rhombohedral InAl3O6 (space group R3, rhombohedral), +2.4% biaxial strain in the (0001) plane
functional: PBEsol
(0001) out-of-plane strain: -1.467 %

rhombohedral zinc metastannate (space group R3c, rhombohedral), -3.6% biaxial strain in the (0001) plane
functional: PBE
(0001) out-of-plane strain: 3.471 %

trigonal Cd2HgS3 (space group P3m1, trigonal), -1% biaxial strain in the (0001) plane
functional: PBE
(0001) out-of-plane strain: 0.853 %

trigonal InGaSSe (space group P3m1, trigonal), -1.2% biaxial strain in the (0001) plane
functional: PBE+D3(BJ)
(0001) out-of-plane strain: 0.766 %

rhombohedral TlInS3 (space group R3m, rhombohedral), -1% biaxial strain in the (0001) plane
functional: PBE+D3(BJ)
(0001) out-of-plane strain: 1.083 %

ilmenite-type CoMnO3, +1.6% biaxial strain in the (0001) plane
functional: PBEsol
remark: not the ground state
(0001) out-of-plane strain: -1.608 %

trigonal Al3PAs2 (space group P3m1, trigonal), -1.2% biaxial strain in the (0001) plane
functional: PBEsol
(0001) out-of-plane strain: 0.669 %

hexagonal LiGaGe (space group P63mc, hexagonal), +1% biaxial strain in the (0001) plane
functional: PBEsol
(0001) out-of-plane strain: -0.354 %